DFT results

* freestanding (101)-oriented nonpolar Pbcn ZrO2 thin film with a thickness of 8 cation layers, indexed with a = 5.0 Å, b = 5.6 Å, c = 5.2 Å, coverage of 2 H2O per 41 Å² on each surface: r2SCAN+rVV10 (remark: not checked against measurements; the Pbcn crystal isn't quite a minimum; it may have no barrier to the lower form; only metastable) cation interlayer relaxation Δd_1,2 vs. bulk (counted from the surface inward, top and bottom averaged) -13.9 %, cation interlayer relaxation Δd_2,3 vs. bulk (counted from the surface inward, top and bottom averaged) 6.8 %, cation interlayer relaxation Δd_3,4 vs. bulk (counted from the surface inward, top and bottom averaged) -6.3 %, cation interlayer relaxation Δd_4,5 vs. bulk (counted from the surface inward, top and bottom averaged) 5.6 %
* a free-standing (100) film of 8 cation layers cut from tetragonal (P42/nmc) HfO2, indexed on a 3.6 × 3.6 × 5.2 Å cell, bare: r2SCAN+rVV10 (remark: this method missed its lab check; the film left that phase as it relaxed, and what it became depends on the search) cation interlayer relaxation Δd_1,2 vs. bulk (counted from the surface inward, top and bottom averaged) -34.9 %, cation interlayer relaxation Δd_2,3 vs. bulk (counted from the surface inward, top and bottom averaged) 38.5 %, cation interlayer relaxation Δd_3,4 vs. bulk (counted from the surface inward, top and bottom averaged) -26.9 %, cation interlayer relaxation Δd_4,5 vs. bulk (counted from the surface inward, top and bottom averaged) 32.8 %
* free-standing (210) slab of antipolar orthorhombic (Pbca) Hf0.5Zr0.5O2 with 8 cation layers, indexing cell: 10.0 × 5.2 × 5.1 Å, cation order: alternating Hf/Zr planes, adsorbates: none: r2SCAN+rVV10 (remark: this method missed its lab check) cation interlayer relaxation Δd_1,2 vs. bulk (counted from the higher-E_vac surface) -17.9 %, cation interlayer relaxation Δd_2,3 vs. bulk (counted from the higher-E_vac surface) 8.5 %, cation interlayer relaxation Δd_3,4 vs. bulk (counted from the higher-E_vac surface) -5.4 %, cation interlayer relaxation Δd_4,5 vs. bulk (counted from the higher-E_vac surface) 3.0 %, cation interlayer relaxation Δd_5,6 vs. bulk (counted from the higher-E_vac surface) -5.5 %, cation interlayer relaxation Δd_6,7 vs. bulk (counted from the higher-E_vac surface) 8.4 %